DFT results

1. BiAg6PS6 (R3): PET-OMAD-S (machine-learned potential) E_form -0.1 eV per atom
2. LaIr3B (lanthanum iridium boride) (Pm-3m): r²SCAN (remark: doubtful: it includes the strain energy of another functional's geometry) E_form -0.5 eV per atom
3. CrGa2Bi2 (Ibam): GGA-PBEsol E_form 0.1 eV per atom
4. Zr2MoAu (P4/mmm): MACE-MPA-0 (machine-learned potential) E_form -0.3 eV per atom
5. Ni5B2 (Cmmm), spins ferromagnetic: RPA@PBEsol (remark: doubtful: it includes the strain energy of another functional's geometry) E_form 0.0 eV per atom
6. Na2GeMoN4 (I-4): r²SCAN E_form -0.5 eV per atom
7. intermetallic TaIr3Al2 (P63/mmc): GGA-PBEsol E_form -0.7 eV per atom
8. intermetallic HfVAg (P4/nmm): r2SCAN-L (remark: doubtful: it includes the strain energy of another functional's geometry) E_form 0.0 eV per atom